Ga-Zn-O in the amorphous phase (Ga:Zn at. ratio 5:1), Zn atom (neighbours O at 1.95, 1.95 and 1.97 Å; H at 1.61 Å; nearest metal Ga at 2.89 Å; 1.61 Å from the defect) at interstitial H (charge -1; as H on metal; nearest metals Zn at 1.6 Å, Ga at 1.7 Å, Ga at 3.0 Å, Ga at 3.1 Å and Ga at 3.6 Å) / r²SCAN (remark: not checked against measurements; a learned potential made the glass; usually not the lowest form at this charge; without the cell's charged background, about 0.2 eV higher per unit of positive charge; with the core hole its sign may differ) / initial-state contribution to the Zn 1s binding energy shift from the average over Zn atoms in the defect-free film: 0.15 eV / initial-state Zn 1s core-level binding energy shift relative to the same atom in the defect-free structure: 0.32 eV
amorphous Ga-Zn oxide (Ga:Zn = 1:1), Zn atom (bonded to 4 O; 3.83 Å from the defect) at an O vacancy (charge 0; the missing O was bonded to 1 Ga and 3 Zn; nearest metals Zn at 1.4 Å, Zn at 1.8 Å, Zn at 2.1 Å, Ga at 2.2 Å and Ga at 3.5 Å) / r²SCAN (remark: not checked against measurements; a learned potential made the glass; with the core hole its sign may differ) / initial-state contribution to the Zn 1s binding energy shift from the average over Zn atoms in the defect-free film: 0.34 eV / initial-state Zn 1s core-level binding energy shift relative to the same atom in the defect-free structure: 0.00 eV
amorphous 2:1:1 indium-gallium-zinc oxide, Zn atom (bonded to 6 O; 3.24 Å from the defect) at an O vacancy holding one H (charge +1; as H on metal; the missing O was bonded to 1 In and 2 Ga; nearest metals Ga at 1.7 Å, Ga at 2.2 Å, In at 2.3 Å, In at 3.0 Å and Zn at 3.4 Å) / r²SCAN (remark: not checked against measurements; a learned potential made the glass; without the cell's charged background, about 0.2 eV higher per unit of positive charge; with the core hole its sign may differ) / initial-state contribution to the Zn 1s binding energy shift from the average over Zn atoms in the defect-free film: -0.37 eV / initial-state Zn 1s core-level binding energy shift relative to the same atom in the defect-free structure: 0.02 eV
amorphous Ga-Zn oxide (Ga:Zn = 1:2), Zn atom (bonded to 4 O; 3.72 Å from the defect) (the lower in shift of 2 such) at interstitial H (charge -1; as a hydroxyl; nearest metals Ga at 2.3 Å, Ga at 2.5 Å, Ga at 2.5 Å, Zn at 3.0 Å and Zn at 3.5 Å) / r²SCAN (remark: not checked against measurements; a learned potential made the glass; metals trap two of the electrons, and in HSE06 such forms are almost never as stable as charge +1; without the cell's charged background, about 0.2 eV higher per unit of positive charge; with the core hole its sign may differ) / initial-state contribution to the Zn 1s binding energy shift from the average over Zn atoms in the defect-free film: -0.62 eV / initial-state Zn 1s core-level binding energy shift relative to the same atom in the defect-free structure: -0.16 eV
Ga-Zn-O in the amorphous phase (Ga:Zn at. ratio 1:5), Zn atom (bonded to 4 O; 2.28 Å from the defect) at an O vacancy holding one H (charge +1; as H on metal; the missing O was bonded to 5 Zn; nearest metals Zn at 1.9 Å, Zn at 2.3 Å, Zn at 2.3 Å, Zn at 2.4 Å and Zn at 2.7 Å) / r²SCAN (remark: not checked against measurements; a learned potential made the glass; without the cell's charged background, about 0.2 eV higher per unit of positive charge; with the core hole its sign may differ) / initial-state contribution to the Zn 1s binding energy shift from the average over Zn atoms in the defect-free film: 0.37 eV / initial-state Zn 1s core-level binding energy shift relative to the same atom in the defect-free structure: -0.03 eV
amorphous 1:3:6 indium-gallium-zinc oxide, Zn atom (bonded to 4 O; 3.88 Å from the defect) at an O vacancy with one H 4.2 Å away (charge -1; as H on metal; the missing O was bonded to 1 Ga and 3 Zn; the metals nearest to the vacant site are Zn at 1.4 Å, Zn at 1.4 Å, Zn at 1.6 Å, Zn at 3.4 Å and Zn at 3.4 Å) / r²SCAN (remark: not checked against measurements; a learned potential made the glass; metals trap two of the electrons, and in HSE06 such forms are almost never as stable as charge +1; without the cell's charged background, about 0.2 eV higher per unit of positive charge; with the core hole its sign may differ) / initial-state contribution to the Zn 1s binding energy shift from the average over Zn atoms in the defect-free film: -0.25 eV / initial-state Zn 1s core-level binding energy shift relative to the same atom in the defect-free structure: -0.13 eV
amorphous InGaZnO4 of low density (5.53 g/cm³), Zn atom (neighbours O at 1.87 and 1.98 Å; H at 1.59 Å; nearest metal Zn at 2.64 Å; 1.59 Å from the defect) at an O vacancy holding one H (charge -1; as H on metal; the missing O was bonded to 1 Ga and 2 Zn; nearest metals Zn at 1.2 Å, Zn at 1.8 Å, Ga at 1.9 Å, Zn at 3.3 Å and Ga at 3.8 Å) / r²SCAN (remark: not checked against measurements; a learned potential made the glass; it may ionize in a larger cell; metals trap two of the electrons, and in HSE06 such forms are almost never as stable as charge +1; without the cell's charged background, about 0.2 eV higher per unit of positive charge; with the core hole its sign may differ) / initial-state contribution to the Zn 1s binding energy shift from the average over Zn atoms in the defect-free film: 0.77 eV / initial-state Zn 1s core-level binding energy shift relative to the same atom in the defect-free structure: 0.69 eV
amorphous 3:1:2 indium-gallium-zinc oxide, Zn atom (bonded to 5 O; 3.75 Å from the defect) at an O vacancy holding two H (charge 0; as two H on metals; the missing O was bonded to 2 In, 1 Ga and 1 Zn; nearest metals In at 2.0 Å, In at 2.2 Å, Ga at 2.3 Å, Zn at 2.8 Å and Ga at 3.3 Å) / r²SCAN (remark: not checked against measurements; a learned potential made the glass; includes a lasting rearrangement of the glass; with the core hole its sign may differ) / initial-state contribution to the Zn 1s binding energy shift from the average over Zn atoms in the defect-free film: 0.25 eV / initial-state Zn 1s core-level binding energy shift relative to the same atom in the defect-free structure: 0.13 eV